| formula | space group | system | method | remark | result | measured |
|---|---|---|---|---|---|---|
| Zn2Ga2O5 | No. 160 | (10-10) plane strained biaxially by +1.5% | r2SCAN+D4 | - | energy relative to the unstrained structure 3.541 meV atom⁻¹; average in-plane stress (tensile positive) 3.497 GPa | - |
| V2Pd5Rh | No. 139 | - | PBEsol | - | net spin moment 0.19 μB per atom | - |
| chalcopyrite zinc germanium phosphide | - | (001) plane strained biaxially by +3.6% | LDA | - | computed energy band gap 0.79 eV | unstrained ZnGeP2 (I-42d): band gap = 2.2 eV |
| cubic SrTiO3 | Pm-3m | +2.25% shear strain between [110] and [001] | r2SCAN+D3(BJ)-ATM | - | lowest optical phonon frequency at Γ (imaginary shown as negative) -86.47 cm-1; ⟨ε∞⟩ 5.634; long-wavelength refractive index n∞ averaged over polarisation directions 2.374 | unstrained SrTiO3 (Pm-3m): refractive index = 2.3977 (at 610 nm); unstrained SrTiO3 (perovskite, Pm-3m): electronic permittivity = 5.2 |
| CuIn2 | No. 123 | - | r2SCAN | without LO-TO splitting | maximum zone-center phonon frequency (no LO-TO splitting) 181 cm-1 | - |
| Zn2GeO4 | I-42m | on the lattice of Zn2SiO4 | r2SCAN+D3(BJ)-ATM | - | ⟨ε∞⟩ 3.382; long-wavelength refractive index n∞ averaged over polarisation directions 1.839; optical anisotropy Δn (ne − no) -0.002 | unstrained Zn2GeO4 (hexagonal, R-3): refractive index = 1.769 (at 589 nm, in the basal plane) |
| BaScAuTe3 | No. 11 | - | HSE06 | - | computed energy band gap 0.68 eV | - |
| PbZn2HgSe2Te2 | No. 8 | - | PBEsol | - | cell volume per atom 28.7 Å3/atom | - |
| Mg2SnGeSe6 | No. 146 | - | PET-OMAD-S (machine-learned potential) | - | lowest optical phonon frequency at Γ (imaginary shown as negative) 61.70 cm-1 | - |
| CeCuGe | P63/mmc | +1.6% biaxial strain in the (0001) plane | PET-OMat-S (machine-learned potential) | - | lowest optical phonon frequency at Γ (imaginary shown as negative) 47.62 cm-1 | - |
| Fr2TlInCl6 | No. 225 | - | PBEsol | - | ΔEf -1.50 eV per atom | - |
| WTiN | P2/m | - | PBEsol+DMFT | - | computed energy band gap 0.00 eV | - |
| GeSbSe3 | No. 148 | - | MACE-MPA-0+D3(BJ) (machine-learned potential) | - | K0 21 GPa | - |
| Ga7NP6 | No. 119 | - | DD-r2SCANH+SOC | - | computed energy band gap 1.73 eV | - |
| CsScBiH | No. 156 | - | PBEsol | without LO-TO splitting | maximum zone-center phonon frequency (no LO-TO splitting) 1334 cm-1 | - |
| L12 Ni3Fe | - | +2.4% biaxial strain in (001), no Poisson relaxation | MACE-MPA-0 (machine-learned potential) | - | energy relative to the unstrained structure 17.18 meV atom⁻¹; average in-plane stress (tensile positive) 9.636 GPa | - |
| CsPbGaCl6 | No. 149 | - | HSE06 | - | computed lowest direct band-gap energy E_dir 4.782 eV | - |
| SnSi7 | P-4m2 | -0.5% biaxial strain in the (001) plane | PBEsol on HSE06 bands + SOC | doubtful | isotropically averaged electron mobility μe at 300 K 609.3 cm2/V·s; electron mobility at 300 K averaged over directions in the strained plane 706.5 cm2/V·s; out-of-plane electron mobility at 300 K under in-plane strain 415.0 cm2/V·s; directionally averaged hole mobility at 300 K 2782 cm2/V·s; in-plane averaged hole mobility μh (strained plane, T = 300 K) 2919 cm2/V·s; μh (300 K, perpendicular to the strained plane) 2508 cm2/V·s | - |
| B2NP | No. 156 | +3% biaxial strain in (10-10), no Poisson relaxation | PBEsol | - | lowest optical phonon frequency at Γ (imaginary shown as negative) 275.1 cm-1 | - |
| Nb2Cu | No. 140 | - | HSE12 | - | cell volume per atom 15.9 Å3/atom | - |
| BSiPN4 | No. 146 | - | PBEsol | - | K0 213 GPa | - |
| SrCd2SnSi | No. 107 | - | PBEsol | - | cell volume per atom 24.6 Å3/atom | - |
| Pd7Co | No. 225 | - | r2SCAN | - | lowest optical phonon frequency at Γ (imaginary shown as negative) 79.12 cm-1 | - |
| Ni2In2SnSb | P-4m2 | on the lattice of Au2In2SnSb | rVV10 | - | computed energy band gap 0.00 eV | - |